Calculated properties

the gas-phase dissociation IrCp(CNMe)⁻ → Ir(CNMe)⁻ + Cp, CNMe: methyl isocyanide
functional: ωB97M-V//ωB97X-D3(BJ)
remark: not checked against measurements
D(0 K): 3.92 eV

reaction CH2Cl2⁺(g) → CHCl2(g) + H⁺(g)
functional: ωB97M-V//ωB97X-D3(BJ)
remark: not checked against measurements
D(0 K): 6.52 eV

gas-phase dissociation Sn(allyl)Cl3⁺ (rearranged) → SnCl3 + allyl⁺
functional: ωB97M-V//ωB97X-D3(BJ)
remark: not checked against measurements
D(0 K): 1.21 eV

gas-phase dissociation Pt(acac)2⁺ → Pt(acac)⁺ + acac, acac: acetylacetonato
functional: ωB97M-V//ωB97X-D3(BJ)
remark: not checked against measurements
D(0 K): 4.33 eV

gas-phase dissociation SnMe(NMe2)⁻ → Sn(NMe2) + CH3⁻
functional: ωB97M-V//ωB97X-D3(BJ)
remark: not checked against measurements
D(0 K): 2.85 eV

unimolecular decomposition of the free CH3CF2CH3 cation to F + CH3CFCH3⁺, parent molecule: 2,2-difluoropropane
functional: ωB97M-V//ωB97X-D3(BJ)
remark: not checked against measurements
D(0 K): 1.13 eV

gas-phase dissociation ZnH(NHtBu)⁺ → Zn(NHtBu) + H⁺
functional: ωB97M-V//ωB97X-D3(BJ)
remark: not checked against measurements
D(0 K): 9.14 eV

reaction CH2Br2⁺(g, rearranged) → CHBr2(g) + H⁺(g)
functional: ωB97M-V//ωB97X-D3(BJ)
remark: not checked against measurements
D(0 K): 7.51 eV

[CHCl2I]⁻ (loose complex) → I⁻ + CHCl2 in the gas phase
functional: ωB97M-V//ωB97X-D3(BJ)
remark: not checked against measurements
D(0 K): 0.40 eV

gas-phase dissociation SiEtF2⁻ → SiEtF⁻ + F
functional: ωB97M-V//ωB97X-D3(BJ)
remark: not checked against measurements
D(0 K): 6.43 eV

unimolecular decomposition of the free BHCl2 cation to H + BCl2⁺
functional: ωB97M-V//ωB97X-D3(BJ)
remark: not checked against measurements
D(0 K): 0.41 eV

gas-phase dissociation butyrolactone⁺ → C4H5O2⁺ (SMILES O=C1[CH]CCO1) (rearranged) + H, parent molecule: γ-butyrolactone
functional: ωB97M-V//ωB97X-D3(BJ)
remark: not checked against measurements
D(0 K): 2.48 eV